compound & space group & system & theory & remark & result \\
\hline
VTaO$_{4}$(100) surface & I-4m2 & 3.9 Å thick & r2SCAN+rVV10 & - & max. atomic spin moment m$_{s}$ 1.759 Bohr magnetons \\
modified-fluorite ruthenium(IV) oxide & - & - & PW91 & - & electronic density of states near the Fermi level (within about 0.4 eV) 0.486 states/eV per atom \\
1T-TaSe2 & P-3m1 & sheet, 1 layer & DFT-LDA & - & electronic density of states near the Fermi level (within about 0.2 eV) 0.620 states/eV per atom \\
ordered SnS$_{0.25}$Se$_{1.75}$ & Pm & 2D sheet, 1L & PET-OMAD-S+D3(BJ) (machine-learned potential) & - & energy of cleavage 0.6 J m-2 \\
alpha-gallium(III) oxide(0001) surface & R-3c & 6.7 Å thick & rSCAN & doubtful: it includes the strain energy of another functional's geometry & γ$_{surf}$ 1.4 J m-2 \\
ordered Sn$_{0.25}$Si$_{0.75}$ & R3m & aluminum replacing tin, 1/7 substitution & PET-OMat-S (machine-learned potential) & - & substitutional energy -0.2 eV \\
Pb$_{3}$Si$_{2}$C & I-4m2 & neutral silicon vacancy, 30-site supercell & DFT (PBE) & - & electronic density of states near the Fermi level (within about 0.4 eV) 0.274 states/eV per atom \\
rock-salt SrSe & Fm-3m & - & DFT (PBEsol) & - & VRH shear modulus G 29.21 GPa; Young's modulus E in the Hill approximation 72.18 GPa; elastic stiffness c11 106.9 GPa; elastic stiffness c12 14.71 GPa; elastic stiffness c44 21.34 GPa; highest Γ-point phonon frequency of the simulation cell 149.1 cm-1 \\
ordered WS$_{0.5}$Se$_{1.5}$ & Pmn2$_{1}$ & antimony replacing selenium (site 1 of 3), 8.33% Sb substitution & PBE+D3(BJ) & - & a 3.254 Å; unit-cell parameter c 5.642 Å; ⟨d$_{NN}$⟩ (dopant site, 3-fold coordination) 2.754 Å; volume change per atom 0.924 % \\
MnSb & P63/mmc & (10-10) surface, 6.9 Å film & DFT (PBEsol) & - & electron work function 4.7 eV \\
PtCu$_{5}$(100) surface & C2/m & 5.2 Å thick & r2SCAN meta-GGA & - & electronic density of states near the Fermi level (within about 0.2 eV) 0.399 states/eV per atom \\
InScGa$_{2}$O$_{6}$ & R3 & germanium replacing scandium, 1/4 substitution & r2SCAN meta-GGA & - & a 5.190 Å; unit-cell parameter c 13.97 Å; ⟨d$_{NN}$⟩ (dopant site, 6-fold coordination) 1.992 Å; volume change per atom -0.182 % \\
potassium tetrachloroaurate(III) & P2$_{1}$/c & platinum replacing gold (site 2 of 2), 1/4 substitution & DFT (PBE) & - & calculated widest gap in the density of states around E$_{F}$ 1.029 eV; calculated highest occupied to lowest unoccupied eigenvalue gap 0.000 eV \\
Li$_{2}$Sr$_{2}$CTe(100) surface & Pmn2$_{1}$ & 4.1 Å thick & DFT (PBEsol) & - & average nearest-neighbor distance ⟨d$_{NN}$⟩ 2.408 Å; film thickness measured between the outermost atomic centers 3.147 Å; minimum atomic pair distance r$_{min}$ 2.121 Å \\
wurtzite SiGe & P63mc & neutral Ge vacancy, 36-atom cell, Ge-rich & PET-MAD-S 1.6 (machine-learned potential) & - & defect formation energy 3.9 eV \\
aluminum arsenide(110) surface & - & 8.0 Å thick & MS2 & - & γ$_{surf}$ 0.9 J m-2 \\
ordered Hg$_{0.4}$Zn$_{0.6}$S$_{0.8}$Se$_{0.2}$ & Imm2 & - & DFT (PBEsol) & - & lowest ω$_{opt}$(Γ) (< 0 if imaginary) 24.37 cm-1 \\
MnFePdNi(100) surface & Ama2 & 6.5 Å thick & DFT (PBE) & - & electron work function 4.5 eV \\
In$_{2}$ScGaO$_{6}$ & R3 & mercury replacing indium (site 2 of 2), 1/8 substitution & DFT-LDA & doubtful: a missing or small moment may come from starting with too little spin, or none & total spin moment per cell 0.000 Bohr magnetons; max. atomic spin moment m$_{s}$ 0.000 Bohr magnetons \\
Na2CO3 & C2/m & B substituting for C, 12.5% B & HSE06@PBE & - & calculated widest gap in the density of states around E$_{F}$ 4.596 eV; calculated highest occupied to lowest unoccupied eigenvalue gap 1.134 eV; total spin moment per cell 0.990 Bohr magnetons; max. atomic spin moment m$_{s}$ 0.176 Bohr magnetons \\
ordered Zr$_{0.5}$Ti$_{0.5}$Si & P2$_{1}$/m & - & DFT (PBEsol) & without LO-TO splitting & maximum zone-center phonon frequency (no LO-TO splitting) 428 cm-1 \\
zircon-type BTaO$_{4}$(110) surface & - & 4.4 Å thick & DFT (PBEsol) & - & γ$_{surf}$ 1.7 J m-2 \\
Sr$_{2}$PbMgNb$_{2}$O$_{9}$ & P-3m1 & - & r2SCAN+rVV10 & doubtful: the cell and its end members may not have kept one structure & enthalpy of mixing ΔH$_{mix}$ from the P-3m1 end members Sr$_{3}$MgNb$_{2}$O$_{9}$ and Pb$_{3}$MgNb$_{2}$O$_{9}$ 1.354 meV per atom \\
NbSi$_{2}$C$_{3}$ & P3m1 & nitrogen replacing carbon (next to 1 Nb and 3 Si), 1/12 substitution & rSCAN & doubtful: it includes the strain energy of another functional's geometry & substitutional energy -1.6 eV \\